With PBEsol, we obtain for La2ZnVO6 (No. 148) a D(E) averaged from about 0.2 eV below to about 0.2 eV above E_F of 0.484 states/eV per atom, a spin polarization P close to the Fermi level of 100 % and a max. atomic spin moment m_s of 0.787 Bohr magnetons.
With r2SCAN, we obtain for lanthanum on the barium site in BaMgAu (No. 187) (1 in 8) (remark: doubtful) a substitutional energy of 0.08 eV.
Calculations on HgGa2Se2 (No. 12) with PBEsol yield a separation of the closest pair of atoms of 2.426 angstrom.
With WC, we obtain for NbVO5 (No. 62) a calculated largest energy gap near the Fermi level of 1.889 eV and a calculated energy gap between occupied and unoccupied states of 1.889 eV.